[PET-OMat-S (machine-learned potential)] Ba3Hf2O7 [I4/mmm], +1.5% biaxial strain in the (100) plane, other dimensions held: strain energy = 6.379 meV/atom, direction-averaged in-plane stress σip (positive for tension) = 4.005 GPa
[PET-OMAD-S+D3(BJ) (machine-learned potential)] MgCdZn2O4 [Pmm2]: mean atomic volume = 13 Å^3/atom
[AM05] Pt4Al3GaGe4 [P-43m]: mean atomic volume = 17 Å^3/atom
[PBEsol] CoGa2Rh3 [P2/m, #10] (remark: doubtful: it relaxed to a cell whose proportions differ from the given one's by over 8%): mean atomic volume = 13 Å^3/atom
[PBEsol] CdPbSe4Sn2 [P2/m, #10], +0.75% [100] uniaxial strain: computed band gap = 0.0 eV
[SCAN+rVV10] SnGeSeTe [Pmc21]: me* = 0.29 mₑ
[PBEsol] rutile-type zirconium dioxide, pressurized to 8 GPa: computed band gap = 3.7 eV [experiment: ZrO2 (phase not stated) at ambient pressure: band gap = 5.8 eV (indirect)]
[PBEsol] Hg2Mg2Te5Zn [R3m, #160]: compression modulus = 40 GPa